Computed values

the reaction RhH(PF3)2* → RhH(PF3)* + PF3* on Rh(111) was studied in harmonic transition-state theory on r²SCAN+rVV10//rev-vdW-DF2 (remark: the same calculation in rev-vdW-DF2 missed its lab check on barriers; a ligand is bound by another atom than usual; the slab's lower magnetic state isn't used), where its log10 of the reverse rate constant in s⁻¹ at 300 °C, per site at unit coverages equals 9.3.
Within harmonic transition-state theory on RPBE//rev-vdW-DF2, the reaction Al(CH3)3F* + MoF4* → Al(CH3)2F* + Mo(CH3)F4* on Mo(110) (remark: a pose with a barely broken bond is lower) is found to have a log10 of the reverse rate constant in s⁻¹ at 300 °C, per site at unit coverages of -3.5.
Within harmonic transition-state theory on RPBE//rev-vdW-DF2, the reaction Ru(acac)2(CO)2* → Ru(CH3C(O)CHC(CH2)O)(acac)(CO)2* + H* on Ru(0001) precovered with 15.7 Si per nm² (1.59 nm² cell, acac: acetylacetonate) (remark: an adsorbed state may be short-lived; the search may have missed a lower arrangement of the layer; the barrier may be too low, as DFT didn't follow the whole path) is found to have a log10 of the reverse rate constant in s⁻¹ at 300 °C, per site at unit coverages of 0.2.
AlH3Br* + TiBr3* -> TiHBr3* + AlH2Br* on Al-terminated Al3Ti (110) was studied in harmonic transition-state theory on r²SCAN+rVV10//rev-vdW-DF2 (remark: the same calculation in rev-vdW-DF2 missed its lab check on barriers; no saddle was found on the path), where its log10 of the reverse rate constant in s⁻¹ at 300 °C, per site at unit coverages equals 7.5.
Within harmonic transition-state theory on optB88-vdW//rev-vdW-DF2, dissociative splitting of O2(ads) to 2 O(ads) over Si-terminated TaSi2 (10-12) (remark: the same calculation in rev-vdW-DF2 missed its lab check on barriers; the surface itself rearranges; it probably has a faster way to split; no saddle, as the path falls straight to the products; a reactant or product has no intact minimum) is found to have a log10 of the reverse rate constant in s⁻¹ at 300 °C, per site at unit coverages of -30.8.
Within harmonic transition-state theory on r²SCAN+rVV10//rev-vdW-DF2, SiH3OC(CH3)(CHC(CH3)(O))(a) → acac(a) + SiH3(a) on CoSi2 (110) with Co/Si termination (acac: acetylacetonate) (remark: the same calculation in rev-vdW-DF2 missed its lab check on barriers; it probably has a faster way to split) is found to have a log10 of the reverse rate constant in s⁻¹ at 300 °C, per site at unit coverages of -3.9 and a log10 of the reactive uptake coefficient per gas-surface collision at T = 300 °C of 0.0.
Within harmonic transition-state theory on rev-vdW-DF2, Ta(CH3)3Cl2* + H* → Ta(CH3)2Cl2* + CH4* on Al-terminated Al3Ta(110) (remark: this method missed its lab check on barriers) is found to have a log10 of the reverse rate constant in s⁻¹ at 300 °C, per site at unit coverages of -11.5.
the dissociation step *CHCC → *CH + *C2 on the Al-terminated (001) facet of theta-phase CuAl2 was studied in harmonic transition-state theory on RPBE//rev-vdW-DF2, where its log10 of the reverse rate constant in s⁻¹ at 300 °C, per site at unit coverages equals 0.3.